With r2SCAN meta-GGA, we obtain for GaCd$_2$CuSe$_4$ (I$\bar{4}$2m) a density of 5.57 g/cm³, a signed distance to the hull of all other phases (positive above) of 22 meV/atom and a cohesive energy (E$_{coh}$) of 3.02 eV atom⁻¹.
Calculations on CaGeP$_2$O$_8$ (C2/c) with r2SCAN+rVV10 yield a density of 3.69 g/cm³, a signed distance to the hull of all other phases (positive above) of -8 meV/atom and a cohesive energy (E$_{coh}$) of 5.59 eV atom⁻¹.
Calculations on NiTi$_4$C$_2$ (I4/mmm) with r2SCAN meta-GGA yield a density of 5.24 g/cm³, a signed distance to the hull of all other phases (positive above) of 67 meV/atom, a cohesive energy (E$_{coh}$) of 6.21 eV atom⁻¹ and a DOS at E$_F$ of 0.38 per eV per atom.
Calculations on Sc2Te5O13 (P-1) with r2SCAN+rVV10 yield a density of 5.56 g/cm³, a signed distance to the hull of all other phases (positive above) of -11 meV/atom and a cohesive energy (E$_{coh}$) of 4.75 eV atom⁻¹.
Calculations on GaBiO$_4$ (I4$_1$md) (NSP calculation) with r2SCAN+U+rVV10 yield a density of 8.09 g/cm³ and a DOS at E$_F$ of 0.009 per eV per atom.
Calculations on BeY$_2$CaO$_5$ (P2$_1$/c) with r2SCAN meta-GGA yield a density of 5.00 g/cm³, a signed distance to the hull of all other phases (positive above) of 96 meV/atom and a cohesive energy (E$_{coh}$) of 6.58 eV atom⁻¹.
Calculations on In$_4$NiMg (Cmcm) with r2SCAN meta-GGA yield a density of 7.00 g/cm³, a signed distance to the hull of all other phases (positive above) of 47 meV/atom, a cohesive energy (E$_{coh}$) of 2.76 eV atom⁻¹ and a DOS at E$_F$ of 0.34 per eV per atom.
Calculations on GaPtLaH$_2$ (P6$_3$/mmc) with r2SCAN meta-GGA yield a density of 9.26 g/cm³, a signed distance to the hull of all other phases (positive above) of -4 meV/atom, a cohesive energy (E$_{coh}$) of 4.25 eV atom⁻¹ and a DOS at E$_F$ of 0.64 per eV per atom.
Calculations on AlMg$_{14}$CuO$_{16}$ (Pmmm) with r2SCAN meta-GGA yield a density of 3.84 g/cm³, a signed distance to the hull of all other phases (positive above) of 55 meV/atom and a cohesive energy (E$_{coh}$) of 5.24 eV atom⁻¹.
Calculations on TaBa$_2$N$_3$ (C2/c) with r2SCAN+rVV10 yield a density of 6.91 g/cm³, a signed distance to the hull of all other phases (positive above) of -259 meV/atom and a cohesive energy (E$_{coh}$) of 5.90 eV atom⁻¹.
Calculations on Ti$_4$Sr$_3$BaO$_{12}$ (R3m) with r2SCAN+rVV10 yield a density of 5.38 g/cm³, a signed distance to the hull of all other phases (positive above) of 5 meV/atom and a cohesive energy (E$_{coh}$) of 6.59 eV atom⁻¹.
Calculations on Cu$_3$CoZr$_4$ (P4/mmm) with r2SCAN meta-GGA yield a density of 7.45 g/cm³, a signed distance to the hull of all other phases (positive above) of 46 meV/atom, a cohesive energy (E$_{coh}$) of 5.04 eV atom⁻¹ and a DOS at E$_F$ of 0.71 per eV per atom.
Calculations on KAsSe$_2$ (Cc) with r2SCAN+rVV10 yield a density of 3.73 g/cm³, a signed distance to the hull of all other phases (positive above) of -16 meV/atom and a cohesive energy (E$_{coh}$) of 3.06 eV atom⁻¹.
Calculations on ScSbSe (P4/nmm) with r2SCAN meta-GGA yield a density of 5.90 g/cm³, a signed distance to the hull of all other phases (positive above) of 160 meV/atom, a cohesive energy (E$_{coh}$) of 4.21 eV atom⁻¹ and a DOS at E$_F$ of 0.07 per eV per atom.
Calculations on SnZnSbP (I2$_1$2$_1$2$_1$) with r2SCAN+rVV10 yield a density of 5.28 g/cm³ and a cohesive energy (E$_{coh}$) of 2.99 eV atom⁻¹.
With r2SCAN meta-GGA, we obtain for Cu$_3$YLa (Cmcm) a density of 6.65 g/cm³, a signed distance to the hull of all other phases (positive above) of 26 meV/atom, a cohesive energy (E$_{coh}$) of 4.13 eV atom⁻¹ and a DOS at E$_F$ of 0.70 per eV per atom.
With r2SCAN meta-GGA, we obtain for D019 Ni$_3$Zr a density of 8.65 g/cm³, a signed distance to the hull of all other phases (positive above) of -32 meV/atom, a cohesive energy (E$_{coh}$) of 5.35 eV atom⁻¹ and a DOS at E$_F$ of 0.33 per eV per atom. Experimentally, Ni3Zr (P63/mmc) has a density of 8.3 g/cm³.
With r2SCAN+rVV10, we obtain for CuPS3 (P42/mnm) a density of 3.11 g/cm³, a signed distance to the hull of all other phases (positive above) of -6 meV/atom and a cohesive energy (E$_{coh}$) of 3.69 eV atom⁻¹.
With r2SCAN meta-GGA, we obtain for Hg$_2$MnTh$_6$ (P$\bar{6}$2m) a density of 12.13 g/cm³, a cohesive energy (E$_{coh}$) of 4.52 eV atom⁻¹ and a DOS at E$_F$ of 1.09 per eV per atom.
Calculations on Cs2SnTe4 (Pnma) with r2SCAN+rVV10 yield a density of 5.11 g/cm³, a signed distance to the hull of all other phases (positive above) of -9 meV/atom and a cohesive energy (E$_{coh}$) of 2.93 eV atom⁻¹. In the lab, Cs2SnTe4 (orthorhombic) shows a density of 5.04 g/cm³ (single crystal, calculated from lattice parameters, X-ray).
With r2SCAN+rVV10, we obtain for SnHgAg$_2$Te$_4$ (I$\bar{4}$) a density of 6.51 g/cm³, a signed distance to the hull of all other phases (positive above) of 16 meV/atom and a cohesive energy (E$_{coh}$) of 2.71 eV atom⁻¹.
With r2SCAN meta-GGA, we obtain for cubic perovskite strontium stannate a density of 6.30 g/cm³, a signed distance to the hull of all other phases (positive above) of 36 meV/atom and a cohesive energy (E$_{coh}$) of 5.13 eV atom⁻¹. In the lab, SrSnO3 (perovskite, Pnma) shows a density of 6.434 g/cm³ (from unit-cell volume).
With optB86b-vdW, we obtain for HgK$_2$O$_2$ (I4/mmm) a density of 4.89 g/cm³ and a signed distance to the hull of all other phases (positive above) of -225 meV/atom.
With vdW-DF3-opt2, we obtain for TaTeS (P2/m) a density of 8.27 g/cm³, a signed distance to the hull of all other phases (positive above) of 72 meV/atom and a DOS at E$_F$ of 0.50 per eV per atom.